Computed values

Within MACE-MPA-0+D3(BJ) (machine-learned potential), neutral Mg on the Zn site (site 5 of 5) in MgZn7SSe7 in Cm (32-atom cell, chemical potentials of the pure elements) is found to have an energy of formation of -1.1 eV.
A neutral Si vacancy (next to 2 Ge, 2 Mo, 6 Ru and 4 Si) in Mo2Ru3Si3Ge2 in P2/m (30-atom cell, chemical potentials of the pure elements) was studied in HSE (remark: doubtful: it includes the strain energy of another functional's geometry), where its energy of formation equals 1.2 eV.